DFT results

DFT-PBEsol gives NaRa$_{2}$O$_{6}$Br (Fm$\bar{3}$m, cubic) (-1% (001) biaxial strain) a lowest ω$_{opt}$(Γ) (< 0 if imaginary) of 91.02 cm-1.
DFT-HSE06 gives Pt$_{3}$SiGe (Cmcm, orthorhombic) an average DOS within approximately ±0.4 eV of the Fermi level of 0.294 states/eV per atom and a highest Γ-point phonon frequency of the simulation cell of 363.6 cm-1.
LAK predicts that Li2TlPO4 (I-42m) (-0.5% uniaxial strain along [100]) has a volume per atom of 12.7 Å^3/atom.
DFT-PBEsol gives SrLaAg$_{2}$As$_{2}$ (P$\bar{3}$m1, trigonal) (in the SrLaAg$_{2}$Sb$_{2}$ lattice) an average DOS within approximately ±0.2 eV of the Fermi level of 0.440 states/eV per atom.
N12 gives Mg$_{3}$GeN (Pm$\bar{3}$m, cubic) a volume per atom of 14.8 Å^3/atom.
HSE12 predicts that ordered Cd$_{0.5}$Hg$_{0.5}$S$_{0.5}$Te$_{0.5}$ (Cm, monoclinic) (shear strain of +1.2% between the [010] and [001] directions) has a calculated energy gap of 0.91 eV.
HSEsol predicts that MnCu$_{8}$ (I4/mmm, tetragonal) (remark: not the ground state) has a calculated energy gap of 0.00 eV.
HSEsol gives half-Heusler NbRuSb (F$\bar{4}$3m, cubic) (-3.6% biaxial strain parallel to (001), zero out-of-plane strain) a calculated smallest direct gap of 2.135 eV.